When bcc-Nb ATGB Σ3 (55-4)/(-1-18) (tilt axis [1-10]) is calculated with r2SCAN meta-GGA, the nearest-neighbor Nb-Nb distance (shortest) is 2.55 Å.